Simulation summary

## zincblende GaP, Bi substituting for P (Bi(P))
hybrid DFT (HSE06) results
distance from the Bi atom to its nearest neighbour, Ga (charge +1): 2.58 Å
displacement of the Bi atom from the lattice site (charge +1): 0.04 Å